Calculated properties

[DFT-HSE06] Si(001)/SiO2 system, Si dangling bond (backed by three Si, a centre of the Pb family) near the interface, 1.0 Å into the Si from interface 1 (remark: one site in one model; shallow levels aren't counted): stable defect charge at EF − EV = 0, with EV that of Si = 0.00 e, q at EF = E_CBM of Si = -1 e